Computed values

When InBi$_{2}$SbTe$_{3}$Se$_{3}$ [Cm, No. 8] is calculated with HSE06@PBE, the calculated minimum vertical band gap is 0.551 eV.

We ran PET-OMAD-S (machine-learned potential) on the (100) surface plane of TaTiGeSi$_{3}$ [C2, No. 5] (6.4 Å film) and found that its specific surface energy is 2.06 J/m2.

When substitutional tellurium on the chlorine site (Te$_\text{Cl}$) (next to 6 K) in K$_{5}$CsCl$_{6}$ [C2/m, No. 12] (16.7% Te) is calculated with PBE (remark: doubtful: the moment doesn't fit the electron count, so bands are partly filled on this k-mesh), the net spin magnetization integrated over the cell is 0.600 Bohr magnetons and the maximum local spin moment is 0.222 Bohr magnetons.

Experimentally, SiO2 (amorphous) has a mean surface energy of 0.26 J/m² (siloxane (Si-O-Si) surface). We ran r2SCAN+D4 on the (110) surface of β-cristobalite SiO2 [I-42d] (7.1 Å film) (remark: doubtful: it includes the strain energy of another functional's geometry) and found that its specific surface energy is 2.25 J/m2.

We ran SCAN on a neutral vacant germanium site (Va$_\text{Ge}$) (site 2 of 4) in ordered Si$_{0.375}$Ge$_{0.625}$ [Pmm2, No. 25] (under +0.75% of biaxial strain in the (100) plane ({110} on the underlying cubic axes), 32-atom cell, Ge-rich) (remark: doubtful: it includes the strain energy of another functional's geometry) and found that its E$_{f}$ is 3.16 eV.

We ran r2SCAN on a (100) slab of AlMn$_{2}$Sb (about 10 Å thick (on the ordered crystal's own axes), with Bi for the outermost Sb) and found that its mean density of states in a window of roughly ±0.2 eV centred on E$_{F}$ is 0.620 states/eV per atom, its electron spin polarization in an energy window around E$_{F}$ is -36.72 % and its maximum local spin moment is 3.729 Bohr magnetons.

Measurements on BP (F-43m) find a = 4.538 Å (sphalerite, 298 K, low-temperature form) and a density of 2.9 g/cm³. When zinc-blende BP [F-43m] is calculated with LDA, the unit-cell parameter a is 4.493 angstrom, the D$_{calc}$ is 3.059 g/cm³, the average nearest-neighbour interatomic distance is 1.946 angstrom and the average distance between B and its 4 nearest neighbours is 1.946 angstrom.

When Mo$_{3}$Ti$_{2}$ [C2/m, No. 12] is calculated with PBEsol, the shortest nearest-neighbor distance is 2.654 angstrom.